CH2N adsorbed on Si-terminated TaSi2(10-12) by rev-vdW-DF2 (remark: the surface itself rearranges) → shortest interfacial C–Ta bond, adsorbate C to surface Ta 2.35 Å, shortest interfacial N–Si bond, adsorbate N to surface Si 1.81 Å, shortest interfacial N–Ta bond, adsorbate N to surface Ta 2.18 Å, C–H bond distance in the adsorbate 1.10 Å, C–N bond distance in the adsorbate 1.40 Å
amorphous oxide with a metal composition of In:Ga:Zn = 2:3:1, O atom (neighbours Ga at 1.84 Å (which has 3 O), Ga at 1.87 Å (5 O), In at 2.10 Å (6 O); 3.12 Å from the defect) at an O vacancy (charge +1; the missing O was bonded to 1 In and 2 Ga; nearest metals Ga at 1.8 Å, Ga at 2.0 Å, In at 2.3 Å, Ga at 3.4 Å and Zn at 3.6 Å) by HSE06 on r2SCAN geometries (remark: not checked against measurements; a learned potential made the glass; this form is never the stable one in HSE06) → ¹⁷O isotropic hyperfine coupling constant -47.6 MHz, smallest-magnitude ¹⁷O A-tensor principal component -39.2 MHz, ¹⁷O hyperfine principal value (intermediate in magnitude) -39.8 MHz, ¹⁷O hyperfine principal value (largest in magnitude) -63.8 MHz
SiClOCH(CH2N(CH3)2)(CH3)_ad → SiOCH(CH2N(CH3)2)(CH3)_ad + Cl_ad on NiSi2(111) (Si termination) by optB88-vdW//rev-vdW-DF2 (remark: not checked against measurements) → reaction energy with each species adsorbed separately -0.20 eV
missing oxygen atom near the interface of o-HfO2(100) on a-SiO2, 0.7 Å into the orthorhombic HfO2 from interface 1, total charge 0, reaction: among the atoms of the O vacancy + H2, a step that breaks O-Si and forms Hf-O and Hf-H by r2SCAN+rVV10 (remark: one path at one site in one model; a more direct path may be much lower; a doubtful saddle; no saddle lies above both ends; not checked against measurements) → transition-state energy, E_TS, with the bare neutral site and H2 in the gas phase as the energy zero -0.34 eV
adsorbed layer of SiF on Si-terminated NbSi2(10-12), slab cell with a surface area of 1.53 nm² by RPBE//rev-vdW-DF2 (remark: not checked against measurements; the surface itself rearranges; at best metastable in rev-vdW-DF2; lies above a mixture of thinner and denser layers in rev-vdW-DF2) → average formation energy per adsorbate at a coverage of 12.4 nm⁻², relative to gas-phase HF, SiH4 and H2 -0.68 eV
formation of SiBr2CH3* and an adsorbed bromine atom from SiBr3CH3* on silicon-terminated C49-type TiSi2(021) (Miller indices for a < c < b) by r2SCAN+rVV10//rev-vdW-DF2 (remark: not checked against measurements) → reaction energy with each species adsorbed separately -1.37 eV
Au(111) with 0.9 F per nm² on its terrace, etch step *Au + *F → AuF(g) (the Au is an adatom, and takes F from the terrace), 1.16 nm² cell by transition-state theory on r2SCAN+rVV10 (remark: not checked against measurements; a higher saddle may lie on the way; the products lie above the transition state) → log10(k/s⁻¹) for barrier crossing at 25 °C 11.6, log10(k/s⁻¹) for barrier crossing at 250 °C 12.0, log10(k/s⁻¹) for barrier crossing at 600 °C 12.3
cleavage of adsorbed HI into coadsorbed H and I on an Mo(110) surface with a preexisting I coverage of 6.2 nm⁻², slab cell with a surface area of 1.12 nm² by optB88-vdW//rev-vdW-DF2 (remark: not checked against measurements) → reaction energy with each species adsorbed separately -2.11 eV
glassy GeS2, one H2 molecule, at the transition state in the bottleneck of one simulation cell, within a ring of 9 Ge and 9 S, centered 2.64 Å from the nearest atom of the unperturbed glass, shortest contact H···S 2.81 Å by r2SCAN+rVV10 (remark: a learned potential made the glass; one of the path's saddles is unconfirmed, so the barrier may be too low) → highest harmonic eigenfrequency of the guest with the glass immobilised 4410 cm^-1, 2nd highest harmonic frequency of the guest (host atoms fixed) 490 cm^-1, 3rd highest harmonic normal-mode frequency of the gas species with the glass network fixed 180 cm^-1
gas-phase dissociative electron attachment e⁻ + Ta(NtBu)(NEt2)2 → Ta(NEt2)2 + NtBu⁻ by r2SCAN-D4//ωB97X-D3(BJ) (remark: not checked against measurements) → thermochemical threshold E_th(0 K) 5.59 eV
AlAs, oxygen atom occupying an arsenic lattice site complexed with a hydrogen interstitial, charge 0, Cs symmetry, local vibrational mode: the 9th highest of 10 found about its light atoms, in a phonon gap by DFT (r2SCAN) (remark: further local modes may be missing) → mode kinetic energy fraction on Al at 1.88 Å from the defect O atom (higher value of 2 such neighbors) 0.19, fraction of the mode's kinetic energy on an Al atom 1.88 Å from the defect's O (smaller fraction of 2 such atoms) 0.18, KE(defect O)/KE(mode) 0.12, fraction of the mode's kinetic energy on a nearby As atom (largest contribution among 3 such atoms) 0.11, fraction of the mode's kinetic energy on a nearby As atom (2nd largest contribution among 3 such atoms) 0.11, squared amplitude of the normalised mass-weighted eigenvector on one Al atom at a distance of 1.86 Å from the defect H 0.04
ion-pair production in the gas phase (e + SnCl2I2 → SnClI2⁺ + Cl⁻ + e) by ωB97M-V//ωB97X-D3(BJ) (remark: not checked against measurements) → thermochemical threshold E_th(0 K) 7.86 eV
(Zn, Ta)-codoped w-GaN with Zn on 8.33% and Ta on 4.17% of cation sites, relaxed lattice parameters and positions (zero stress), one Ga42Zn4Ta2N48 SQS, no configurational averaging by r2SCAN+rVV10 → average Bader charge of Ga 1.67 e, average Bader charge of Zn 1.12 e, average Bader charge of Ta 2.50 e, average Bader charge of N -1.66 e
(Mg, Hf)-codoped w-AlN with Mg on 16.7% and Hf on 16.7% of cation sites, (0001) film, +1% epitaxial strain, one Al32Mg8Hf8N48 SQS supercell, single-domain state by r2SCAN+rVV10 (remark: not checked against measurements) → e33 piezoelectric coefficient 2.72 C m⁻², e31 piezoelectric coefficient -0.66 C m⁻², e15 piezoelectric coefficient -0.21 C m⁻², effective thin-film piezoelectric coefficient e31,f -2.27 C m⁻²
t-phase ZrO2 (space group P42/nmc) with 6.25 cation% La and 6.25 cation% Ta, in-plane cell vectors of the polar phase's (001) plane scaled by -2% biaxial strain, own orientation of lowest energy, one special quasi-random Zr28La2Ta2O64 cell by r2SCAN+rVV10 (remark: not checked against measurements) → shortest edge length of the pseudo-cubic unit cell 4.995 Å, intermediate-length cell edge in the pseudocubic setting 5.185 Å, length of the longest pseudocubic cell edge 5.240 Å
Pt (Fm-3m), (111) cleavage through a layer of substitutional Ru on Pt sites, ruthenium sheet concentration 3.72/nm², equivalent to 1 in every 4 primitive planar cells, neutral supercell, split at an interlayer distance of 2.27 Å by PBEsol on rescaled r2SCAN geometries (remark: not checked against measurements) → change in work of separation per Ru solute atom vs. the undoped crystal, without surface relaxation 0.61 eV, maximum traction under rigid separation (estimated at the r2SCAN peak-traction opening) 33.3 GPa, relative change in peak traction compared with the pure crystal, estimated at the r2SCAN peak opening 8.4 %
gaseous SnCl(C2H4), name: chloro(ethylene)tin by ωB97M-V//ωB97X-D3(BJ) (remark: not checked against measurements) → electron affinity E(optimized neutral) − E(optimized anion) 1.67 eV
free pair of neutral carbon and argon atoms, lowest potential curve found, separated-atom asymptote set to zero by scalar-relativistic MP2 (remark: not checked against measurements) → interaction energy at a separation of 2.4 Å 0.091 eV
Si–Si bond rupture in aqueous medium with HF as the etching species (silicon represented by the cluster Si(SiH3)(OH)F–SiH3), associative attack at 1 molar etchant, with 3 more water molecules included explicitly by ωB97M-V/SMD//B3LYP-D4 (remark: this method missed its lab check) → electronic energy of the reactant complex relative to the isolated reactants -32.5 kJ/mol, electronic energy of TS1 (Si–F bond formation and 2 H transfers) relative to the separated reactants -22.0 kJ/mol, electronic energy of intermediate 1 (adduct) referenced to the infinitely separated reactants -39.1 kJ/mol, E_el(TS2, Si–Si breaking) − E_el(separated reactants) 18.9 kJ/mol, INT2 electronic energy relative to infinitely separated reactants (bond broken, new substituent on the central atom) 16.3 kJ/mol, ΔE(TS3, H transfer) relative to isolated reactants 15.3 kJ/mol
gaseous TiEtCl, name: chloro(ethyl)titanium by PBE0-D3(BJ)//ωB97X-D3(BJ) (remark: not checked against measurements; a ground state's spin is unsure) → adiabatic electron affinity EA_ad (anion undergoes rearrangement) 0.72 eV, VDE of the rearranged anion 0.98 eV
clean a-InGaZnO4 slab, Cl atom (bonded to Ti, and to Ga of the surface) of intact adsorbed TiCl4, 0.86 nm⁻² coverage by r2SCAN on r2SCAN+rVV10 geometries (remark: one small patch, and a learned potential made the glass) → ground-state Bader charge of Cl -0.56 e, q_Bader(Cl) with the core hole (hole charge included) 0.06 e, gain in QTAIM electron population of the adsorbate due to the core hole (exaggerates the charge transfer) 0.23
Me-amd adsorbed on Al/Ni-terminated NiAl(110), Me-amd: N,N'-dimethylacetamidinate by optB88-vdW//rev-vdW-DF2 (remark: the same calculation in rev-vdW-DF2 missed its lab check) → ΔE_f (vs. CH4(g), NH3(g), H2(g)) 2.98 eV
4H-SiC(0001) slab with one OH adsorbed on each top-layer Si atom, etch step (*C)3Si(OH) + HCl(g) → (*C)2SiCl(OH) + *CH (HCl breaking the Si-C back bond), A_cell = 0.98 nm² by r2SCAN+rVV10 (remark: on the hexagonally stacked one of this polytype's two terraces) → pre-reaction highest occupied energy level of the slab with respect to vacuum -5.79 eV, position of the slab's lowest empty level prior to reaction, with the vacuum level set to zero -3.01 eV, change in outward dipole moment per cell from the initial surface to the adsorbed products -0.08 e Å
gas-phase reaction ScCp2(OMe) → ScCp2 + OMe by CCSD(T)//PBE0-D3(BJ) (remark: not checked against measurements) → DH_298 (bond dissociation enthalpy) 456.5 kJ/mol